DFT results

| formula | space group | system | theory | remark | result |
|---|---|---|---|---|---|
| FeCo3Pt | P21/m | - | r²SCAN | - | heat of formation -0.09 eV per atom |
| A15 V3Ge | - | - | WC | - | mean density of states in a window of roughly ±0.2 eV centred on EF 1.577 states/eV per atom |
| tetragonal ZnNa2SiSe4 | I-42m | in the unit cell of Na2CdSiSe4 | HSE06 | - | calculated direct band gap 2.255 eV; median energy of optical excitations 6.742 eV |
| CsTiI3 | P63/mmc | - | PBEsol | - | heat of formation -1.24 eV per atom |
| tetragonal Tl2NaKCl8 | I-4 | -3% [100] uniaxial strain, lateral dimensions fixed | PBEsol | - | CBM effective mass 0.50 m0 |
| monoclinic HfScLu3N4 | Cm | +4.5% [010]/[100] shear strain | optPBE-vdW | - | mean density of states in a window of roughly ±0.2 eV centred on EF 0.319 states/eV per atom |
| monoclinic Ga2Cu2STe3 | Pc | P1 ordered phase, 42% dissimilar pairs | HSE06 | - | calculated E_gap 1.03 eV |
| tetragonal Co6TaZrSc4 | I4/mmm | - | SevenNet-0 (machine-learned potential) | - | atomic volume 15.3 A^3/atom |
| MoFeIrSn | R3m | - | PBEsol | - | atomic volume 15.1 A^3/atom |
| tetragonal ZrGdSb | I4/mmm | P = 4 GPa | PBEsol+SOC | - | mean density of states in a window of roughly ±0.2 eV centred on EF 0.984 states/eV per atom; highest spin magnetic moment among all atomic sites 6.873 Bohr magnetons; magnitude of the largest atomic orbital magnetic moment 0.050 Bohr magnetons |
| monoclinic BiAlO3 | C2/m | (001) biaxial strain, ε = +2% | HSE06 | - | E_onset (α = 10 μm⁻¹) 4.430 eV; reflectivity R(λ = 589 nm) 14.41 %; refractive index at a wavelength of 589 nm 2.224; extinction coefficient k at 589 nm 0.000; refractive index at a wavelength of 193 nm 2.661; extinction coefficient k at 193 nm 1.330 |
| tetragonal AlCrLu2O6 | P4/mmm | - | r2SCAN+rVV10 | not the ground state | atomic volume 10.2 A^3/atom |
| tetragonal ZrBa2O2Se2 | I4/mmm | - | r²SCAN | - | atomic volume 22.5 A^3/atom |
| tetragonal Rh2CrAg | P4/mmm | - | PET-OMat-S (machine-learned potential) | - | atomic volume 14.4 A^3/atom |
| monoclinic Ni4Ru2WMoSi10 | C2 | - | OFR2 | - | mean density of states in a window of roughly ±0.4 eV centred on EF 0.374 states/eV per atom |
| IrAlO4 | I41md | - | MACE-MPA-0 (machine-learned potential) | - | Hill-averaged shear modulus GH 80.92 GPa; Young's modulus (Voigt–Reuss–Hill average) 211.9 GPa; C11 345.1 GPa; C12 69.62 GPa; C13 120.8 GPa; C33 359.1 GPa |
| KNiGaF6 | P312 | spins up-up-down | HSEsol | - | net spin moment 0.07 μB/atom |
| rhombohedral SnAgAu2 | R3m | - | r²SCAN | - | atomic volume 21.4 A^3/atom |
| Bi2SSe2 | C2/m | - | PBEsol | doubtful | CBM effective mass 0.15 m0 |
| monoclinic InAuPd4 | C2/m | (001) biaxial strain, ε = -1.6% | r²SCAN | - | atomic volume 16.0 A^3/atom |
| TaP2 | P6/mmm | - | r²SCAN | - | calculated E_gap 0.00 eV |
| rock-salt InAs | Fm-3m | P = 1 GPa | PBEsol | - | mean density of states in a window of roughly ±0.2 eV centred on EF 0.559 states/eV per atom; avg. Fermi velocity vF 8.544 10⁵ m/s |
| tetragonal Cu2Mg2Sr | I4/mmm | - | HSE06 | - | C33 55.35 GPa; C44 20.89 GPa; ν_VRH 0.391; polycrystalline longitudinal elastic wave velocity vl 3.731 km/s; S-wave velocity of the polycrystalline material 1.578 km/s; Debye temperature ΘD from the average sound velocity 187.1 K |
| monoclinic Bi3In3Te5Se | Cm | - | PET-OMAD-S (machine-learned potential) | - | Hill-averaged shear modulus GH 12.24 GPa; Young's modulus (Voigt–Reuss–Hill average) 32.30 GPa; ν_VRH 0.320; polycrystalline longitudinal elastic wave velocity vl 2.512 km/s; S-wave velocity of the polycrystalline material 1.293 km/s; Debye temperature ΘD from the average sound velocity 135.9 K |
| hexagonal AlCuMg2 | P6_3/mmc | - | r²SCAN | - | heat of formation -0.09 eV per atom |
| trigonal In3CuAg2 | P3m1 | - | PBEsol | - | calculated E_gap 0.00 eV |
| trigonal Ga2Mn2Si | P-3m1 | (0001) biaxial strain, ε = -1% | PBEsol | - | a-axis length 3.957 Å; lattice constant c 4.998 Å; volumetric mass density 6.796 g/cm³; mean nearest-neighbor separation 2.398 Å; shortest Si–X distance (X in the first shell) 2.354 Å; maximum distance from Si to its first-shell neighbors 2.354 Å |
| monoclinic WLi8Se3O16 | P2 | - | PET-OMat-S (machine-learned potential) | - | Hill-averaged shear modulus GH 42.42 GPa; Young's modulus (Voigt–Reuss–Hill average) 106.5 GPa; ν_VRH 0.256; polycrystalline longitudinal elastic wave velocity vl 5.564 km/s; S-wave velocity of the polycrystalline material 3.188 km/s; Debye temperature ΘD from the average sound velocity 483.0 K |
| tetragonal Ga2S2Te | I4_1md | +1% axial strain in the [100] direction | HSE06 | doubtful: the cell may not be fully relaxed | atomic volume 26.4 A^3/atom |
| orthorhombic Cd6Mg2Sr | Immm | - | r²SCAN | doubtful | mean density of states in a window of roughly ±0.2 eV centred on EF 0.305 states/eV per atom |
| hexagonal CuCN | P6mm | (11-20) biaxial strain, ε∥ = +2.4%, ε⊥ = 0 | PBEsol | doubtful | CBM effective mass 0.33 m0 |
| monoclinic Ga4AuAgPt2 | Pm | (010) biaxial strain, ε = -1% | HSE06 | - | atomic volume 16.8 A^3/atom |